* the gas-phase reaction BaEt2 → BaHEt + C2H4: ωB97M-V//PBE0-D3(BJ) (remark: not checked against measurements; the saddle lies below the separated products) ΔH‡_298K for a single step 76.2 kJ mol⁻¹, Δ‡G (one step, 298 K, 1 bar) 76 kJ mol⁻¹, Δ‡G (one step, 500 K, 1 bar) 76 kJ mol⁻¹, Δ‡G (one step, 700 K, 1 bar) 75 kJ mol⁻¹
* gas-phase reaction Zn(OEt)2 + NH3 → Zn(NH2)(OEt) + EtOH: CCSD(T)//PBE0-D3(BJ) (remark: not checked against measurements; the saddle lies below the separated products; the reactants first form a complex; the barrier from the reactants' complex may be much higher) Δ‡H (one step, 298 K, from separated reactants) -11.4 kJ mol⁻¹
* the gas-phase reaction IrCl3 + H2 → IrHCl2 + HCl: r²SCAN-D4//ωB97M-V (remark: not checked against measurements; oxidative addition wasn't searched) Δ‡H (one step, 298 K, from separated reactants) 22.6 kJ mol⁻¹
* gas-phase reaction Si2Cl6 → SiCl4 + SiCl2: CCSD(T)//PBE0-D3(BJ) (remark: the same calculation in ωB97M-V missed its lab check on main-group barriers) activation enthalpy ΔH‡ at 298 K, one step 199.7 kJ mol⁻¹
* gas-phase proton-transfer reaction MoCl4 + CH3OH → Mo(CH3O)Cl3 + HCl: CCSD(T)//ωB97X-D3(BJ) (remark: the same calculation in ωB97M-V missed its lab check on activation energies; the saddle lies below the separated products; its basis overbinds saddles with such heavy atoms, so the barrier is probably too low) enthalpy barrier at 298 K with respect to the free reactants on the triplet potential energy surface -5.2 kJ mol⁻¹
* gas-phase reaction MoCp(allyl)(CO)2 + H2 → Mo(allyl)H(CO)2 + CpH: CCSD(T)//PBE0-D3(BJ) (remark: not checked against measurements; the saddle lies below the separated products; oxidative addition wasn't searched) Δ‡H (one step, 298 K, from separated reactants) 245.7 kJ mol⁻¹
* gas-phase proton-transfer reaction SiHCl3 + HN(CH3)2 → SiHCl2N(CH3)2 + HCl: PBE0-D3(BJ)//ωB97X-D3(BJ) (remark: the same calculation in ωB97M-V missed its lab check on activation energies; the saddle lies below the separated products) Δ‡H at 298 K (singlet PES, referenced to separated reactants) 7.7 kJ mol⁻¹
* gas-phase reaction GeH3(NHMe) → GeH2 + MeNH2: PBE0-D3(BJ) (remark: not checked against measurements) ΔH‡_298K for a single step 215.1 kJ mol⁻¹, STS − S_reactants at 298 K and 1 bar, single step -2 J/(mol K)
* gas-phase reaction AlH2(iPr-amd) → AlH2(CH3) + CH3CH(CH3)NCNCH(CH3)CH3, iPr-amd: N,N'-diisopropylacetamidinate: rev-vdW-DF2//PBE0-D3(BJ) (remark: the same calculation in ωB97M-V missed its lab check on main-group barriers; the saddle lies below the separated products; a bond opens before this saddle, over an unknown barrier) activation enthalpy ΔH‡ at 298 K, one step 223.4 kJ mol⁻¹
* gas-phase reaction Sc(MeCp)3 + H2O → Sc(MeCp)2(OH) + MeCpH: r²SCAN-D4//PBE0-D3(BJ) (remark: not checked against measurements; the reactants first form a complex; the barrier from the reactants' complex may be much higher) Δ‡H (one step, 298 K, from separated reactants) -42.3 kJ mol⁻¹
* gas-phase reaction Ru(EtCp)(dmpd) + Si(OH)4 → Ru(OSi(OH)3)(EtCp) + Hdmpd, second reactant: a molecular model of a silanol, in a model with no Si-H; surface modeled: silica; Hdmpd: 2,4-dimethyl-1,3-pentadiene, dmpd: 2,4-dimethylpentadienyl: PBE0-D3(BJ)//ωB97X-D3(BJ) (remark: not checked against measurements; the saddle lies below the separated products; part of the path wasn't followed, so the barrier may be higher) Δ‡H at 298 K (singlet PES, referenced to separated reactants) 59.3 kJ mol⁻¹
* gas-phase proton-transfer reaction RuF5 + N2H4 → Ru(NH2NH)F4 + HF: PBE0-D3(BJ)//ωB97X-D3(BJ) (remark: the same calculation in ωB97M-V missed its lab check on activation energies) ΔH‡(298 K) relative to separated reactants on the doublet surface -99.7 kJ mol⁻¹
* gas-phase ligand exchange between AlH(CH3)2 and BCl3 to form AlH(CH3)Cl and BCl2CH3: PBE0-D3(BJ)//ωB97X-D3(BJ) (remark: not checked against measurements) Δ‡H at 298 K (singlet PES, referenced to separated reactants) -2.9 kJ mol⁻¹
* the gas-phase abstraction Ru(cymene)(tmm) + H → Ru(cyclo[C(C(CH3)2)CHCHC(CH3)CHCH])(tmm) + H2, cymene: p-cymene, tmm: trimethylenemethane: ωB97M-V//ωB97X-D3(BJ) (remark: this method missed its lab check on activation energies) ΔH‡(298 K) relative to separated reactants on the doublet surface 15.8 kJ mol⁻¹
* the gas-phase reaction Al(CH3O)Cl2 → AlHCl2 + HCHO: r²SCAN-D4//PBE0-D3(BJ) (remark: the same calculation in ωB97M-V missed its lab check on main-group barriers; the saddle lies below the separated products) activation enthalpy ΔH‡ at 298 K, one step 173.8 kJ mol⁻¹
* gas-phase reaction SiCl3(NEtMe) → SiCl3(NHMe) + C2H4: ωB97M-V//PBE0-D3(BJ) (remark: not checked against measurements) ΔH‡_298K for a single step 305.9 kJ mol⁻¹, Δ‡G (one step, 298 K, 1 bar) 306 kJ mol⁻¹, Δ‡G (one step, 500 K, 1 bar) 305 kJ mol⁻¹, Δ‡G (one step, 700 K, 1 bar) 304 kJ mol⁻¹
* gas-phase N2H4 activation by RhCl(CO)2 through oxidative addition to yield Rh(NH2)2Cl(CO)2: CCSD(T)//ωB97X-D3(BJ) (remark: the same calculation in ωB97M-V missed its lab check on activation energies; spin-contaminated; its basis overbinds saddles with such heavy atoms, so the barrier is probably too low) Δ‡H at 298 K (singlet PES, referenced to separated reactants) 31.5 kJ mol⁻¹
* gas-phase proton-transfer reaction MoCl4 + HCOOH → Mo(HCOO)Cl3 + HCl: PBE0-D3(BJ)//ωB97X-D3(BJ) (remark: the same calculation in ωB97M-V missed its lab check on activation energies) enthalpy barrier at 298 K with respect to the free reactants on the triplet potential energy surface 24.3 kJ mol⁻¹
* the gas-phase reaction NiCp2 + NH3 → NiCp(NH2) + CpH: ωB97M(2)//PBE0-D3(BJ) (remark: not checked against measurements; the barrier from the reactants' complex may be much higher) Δ‡H (one step, 298 K, from separated reactants) 168.4 kJ mol⁻¹
* abstraction reaction AlH(CH3)2 + Cl → AlH(CH2)(CH3) + HCl in the gas phase: r²SCAN-D4//ωB97X-D3(BJ) (remark: the same calculation in ωB97M-V missed its lab check on activation energies; the saddle lies below the separated products) ΔH‡(298 K) relative to separated reactants on the doublet surface -65.6 kJ mol⁻¹
* gas-phase silylation Nb((CH3)3CN)(N(CH3)2)3 + Si2H6 → Nb((CH3)3CN)(N(CH3)2)2(SiH3) + SiH3N(CH3)2: r²SCAN-D4//ωB97X-D3(BJ) (remark: not checked against measurements) Δ‡H at 298 K (singlet PES, referenced to separated reactants) 48.7 kJ mol⁻¹
* gas-phase reaction BiH2(OSiMe3) → BiH + SiMe3(OH): ωB97M(2)//PBE0-D3(BJ) (remark: not checked against measurements; the products need a change of spin) ΔH‡_298K for a single step 157.0 kJ mol⁻¹
* gas-phase reaction AsH2(NEtMe) → AsH2(NHMe) + C2H4: PBE0-D3(BJ) (remark: not checked against measurements) ΔH‡_298K for a single step 263.1 kJ mol⁻¹, STS − S_reactants at 298 K and 1 bar, single step 1 J/(mol K)
* the gas-phase reaction Hf(OMe)4 + HF → HfF(OMe)3 + MeOH: CCSD(T)//PBE0-D3(BJ) (remark: not checked against measurements; the reactants first form a complex; the barrier from the reactants' complex may be much higher) Δ‡H (one step, 298 K, from separated reactants) -38.8 kJ mol⁻¹
* the gas-phase reaction Si(NMe2)3(OtBu) → Si(NMe2)3(OH) + Me2C=CH2: r²SCAN-D4//PBE0-D3(BJ) (remark: not checked against measurements) ΔH‡_298K for a single step 213.4 kJ mol⁻¹
* gas-phase reaction Al(NEtMe)3 + H2O → Al(NEtMe)2(OH) + HNEtMe: PBE0-D3(BJ) (remark: not checked against measurements; the saddle lies below the separated products; the reactants first form a complex; the barrier from the reactants' complex may be much higher) Δ‡H (one step, 298 K, from separated reactants) -61.4 kJ mol⁻¹, entropy of the transition state relative to the separated reactants at 298 K and 1 bar, single step -172 J/(mol K)
* the gas-phase reaction SiH(CH3)3 → Si(CH3)2 + CH4: optB88-vdW//PBE0-D3(BJ) (remark: the same calculation in ωB97M-V missed its lab check on main-group barriers) activation enthalpy ΔH‡ at 298 K, one step 285.0 kJ mol⁻¹
* gas-phase insertion Pt(CH3)2(cod) + SiF2 → Pt(SiF2CH3)(CH3)(cod), cod: 1,5-cyclooctadiene: PW6B95-D3(BJ)//ωB97X-D3(BJ) (remark: the same calculation in ωB97M-V missed its lab check on activation energies) Δ‡H at 298 K (singlet PES, referenced to separated reactants) -35.5 kJ mol⁻¹
* gas-phase reaction Ta(OtBu)5 + H2O → Ta(OH)(OtBu)4 + tBuOH: ωB97M(2)//PBE0-D3(BJ) (remark: not checked against measurements; the saddle lies below the separated products; the reactants first form a complex; the barrier from the reactants' complex may be much higher) Δ‡H (one step, 298 K, from separated reactants) -22.5 kJ mol⁻¹
* the gas-phase reaction Ta(NEtMe)5 + H2O → Ta(NEtMe)4(OH) + HNEtMe: PBE0-D3(BJ) (remark: not checked against measurements; the reactants first form a complex; the barrier from the reactants' complex may be much higher) Δ‡H (one step, 298 K, from separated reactants) -6.3 kJ mol⁻¹, entropy of the transition state relative to the separated reactants at 298 K and 1 bar, single step -166 J/(mol K)
* formation of MoH(O)(SiH3O)Br2 from MoO2Br2 and SiH4 via gas-phase addition: PBE0-D3(BJ)//ωB97X-D3(BJ) (remark: not checked against measurements) Δ‡H at 298 K (singlet PES, referenced to separated reactants) 74.1 kJ mol⁻¹
* abstraction reaction SiHCl3 + H → SiCl3 + H2 in the gas phase: PBE0-D3(BJ)//ωB97X-D3(BJ) (remark: the same calculation in ωB97M-V missed its lab check on activation energies) ΔH‡(298 K) relative to separated reactants on the doublet surface -0.1 kJ mol⁻¹